## Ca2AgCu4As3 [P-4m2]
HSE results
density of states N(E) averaged over approximately EF ± 0.4 eV: 0.212 states/eV per atom

## AlHf2 [I4/mcm, tetragonal], silicon dopant on an aluminum site, 12.5% Si
vdW-DF-cx results
density of states N(E) averaged over approximately EF ± 0.4 eV: 1.034 states/eV per atom

## NiRhLa2B2N2 [P-4m2, tetragonal], neutral missing nitrogen atom, 32-atom cell
GGA-PBEsol results
density of states N(E) averaged over approximately EF ± 0.4 eV: 0.337 states/eV per atom

## Au2In3Sb5 [C2/m, monoclinic]
WC results
density of states N(E) averaged over approximately EF ± 0.4 eV: 0.532 states/eV per atom

## Al6AgNiTi4 [Imm2, orthorhombic], neutral oxygen at an interstitial site, 24-atom cell
GGA-PBEsol results
density of states N(E) averaged over approximately EF ± 0.4 eV: 0.586 states/eV per atom

## Cu6AgPt [P4/mmm, tetragonal], lithium dopant on a silver site, 1 in 4
HSEsol results
density of states N(E) averaged over approximately EF ± 0.4 eV: 0.185 states/eV per atom

## AlNi6Te2 [Cm, monoclinic], neutral nickel antisite on the tellurium site (5-fold site), 36-atom cell
r2SCAN+rVV10 results
density of states N(E) averaged over approximately EF ± 0.4 eV: 0.734 states/eV per atom
spin polarization around the Fermi energy: -4.92 %
net μ_spin per cell: 1.754 μ_B
highest spin magnetic moment among all atomic sites: 1.165 μ_B

## WTaS2Te2 [P-6m2, hexagonal], bismuth dopant on a tellurium site, 1 in 8
rVV10 results
density of states N(E) averaged over approximately EF ± 0.4 eV: 0.539 states/eV per atom

## AgRbBr3 [I4/m, tetragonal], neutral missing silver atom (site 1 of 2), 30-atom cell
mTASK results
density of states N(E) averaged over approximately EF ± 0.4 eV: 0.261 states/eV per atom

## WC-type ZrTe, calcium dopant on a zirconium site, 12.5% Ca
LDA results
density of states N(E) averaged over approximately EF ± 0.4 eV: 0.631 states/eV per atom

## antiperovskite Co3SnC [Pm-3m], B substituting for C, 1 in 7
r²SCAN results
density of states N(E) averaged over approximately EF ± 0.4 eV: 0.442 states/eV per atom
spin polarization around the Fermi energy: -31.47 %
net μ_spin per cell: 20.34 μ_B
highest spin magnetic moment among all atomic sites: 1.023 μ_B

## Zr5N2 [P-1, triclinic], neutral missing zirconium atom (site 1 of 3), 28-atom cell
HISS results
density of states N(E) averaged over approximately EF ± 0.4 eV: 0.510 states/eV per atom